α-gallium(III) nitride, substitutional potassium on the gallium site, charge -1, spin 1/2, about Cs symmetry, nucleus: Ga with 4 N at 1.94 to 1.95 Å, 3.27 Å from the atom with the most spin | r2SCAN on HSE06 geometries (remark: the isotropic part lacks core polarization; in a test radical the isotropic part was over 25% off the all-electron value) | isotropic hyperfine parameter a(⁶⁹Ga): -6.07 MHz | b(⁶⁹Ga) (axial hf term, A∥ = a + 2b): 0.56 MHz
beta-gallium(III) oxide in C2/m, no. 12, substitutional iridium on the gallium site, charge +2, spin 1, on the Ga site with 6 O at a mean 2.00 Å, about Cs symmetry, nucleus: Ga with 6 O at 1.90 to 2.21 Å, 3.17 Å from the atom with the most spin, mean of 2 alike | DD-PBE0 on HSE06 geometries (remark: the isotropic part lacks core polarization) | isotropic hyperfine parameter a(⁶⁹Ga): 14.0 MHz | b(⁶⁹Ga) (axial hf term, A∥ = a + 2b): 1.51 MHz